Calculated properties

We ran PBEsol ΔSCF on r²SCAN+rVV10 geometries on a surface Hf atom (bonded to 6 O, and to O of the adsorbate; 1.2 Å below the adsorbate-free surface's top heavy atom) beside intact adsorbed acetic acid on clean monoclinic HfO2(001) slab (0.95 nm⁻² coverage) (remark: its lab check passed, but had no case like this; the surface is metastable, as it has a lower form; its calibration, in a metal, may not carry over; at best metastable, as a reacted form is lower; a bond of the surface opens; less sure for a transition metal in a compound) and found that its BE(Hf 4f7/2) relative to E_vac of the surface prior to adsorption (single-line experimental calibration) is 21.87 eV. We ran PBEsol ΔSCF on r²SCAN+rVV10 geometries on a Hf atom (in C6H18HfN3; bonded to 3 N, and to 2 N of the surface) of the adsorbed product of the step N-Hf(NEtMe)3* + NH3 → N-Hf(NH2)(NEtMe)2* + HNEtMe (earlier: Hf(NEtMe)4 binds at N-H and loses NEtMe as HNEtMe) on β-Si3N4(0001) (6.0 NH2/nm², 6.0 NH/nm²) (0.67 nm⁻² coverage) (remark: its lab check passed, but had no case like this; its calibration, in a metal, may not carry over; the product may have lower forms; less sure for a transition metal in a compound) and found that its BE(Hf 4f7/2) relative to E_vac of the surface prior to adsorption (single-line experimental calibration) is 18.83 eV. When a Hf atom (in C11H13Hf; bonded to 11 C, and to O of the surface) of reacted HfCp2Me2 (split into C11H13Hf (on O) and CH3 (on Si)) on dried amorphous SiO2, with strained, exposed Si and 1.4 free OH per nm² (coverage 0.69 per nm²) is calculated with PBEsol ΔSCF on r²SCAN+rVV10 geometries (remark: its lab check passed, but had no case like this; one small patch, and a learned potential made the glass; the surface is metastable, as it has a lower form; its calibration, in a metal, may not carry over; other products may be lower; less sure for a transition metal in a compound), the BE(Hf 4f7/2) relative to E_vac of the surface prior to adsorption (single-line experimental calibration) is 21.14 eV.